Simulation summary

[rev-vdW-DF2] SiN(CH3)2 adsorbed on Si-terminated NiSi2(111): nearest-neighbour N_ads–Si_surf distance = 1.94 Å, nearest-neighbour Si_ads–Ni_surf distance = 2.45 Å, minimum Si-Si bond length between adsorbate and surface = 2.46 Å, carbon–nitrogen bond length in the adsorbate = 1.49 Å, nitrogen–silicon bond length in the adsorbate = 1.99 Å